DFT results

HgCdTeSe (space group R3m, rhombohedral), conduction electrons; HSE06+SOC; maximum S²σ/τ at room temperature 0.67 ×10¹⁰ W/(m K² s); maximum S²σ/τ at 600 K 2.1 ×10¹⁰ W/(m K² s); maximum S²σ/τ at 900 K 4.3 ×10¹⁰ W/(m K² s)
Al2V4O9 (space group C2/c, monoclinic); r2SCAN+U; atomic volume 9.6 Å³/atom